{"compound": "HfZnAl4", "space_group": "Cmmm", "method": "r²SCAN", "Fermi-level density of states g(E_F) in the presence of SOC [per eV per atom]": 0.35, "SOC-corrected cohesive energy [eV per atom]": 3.85}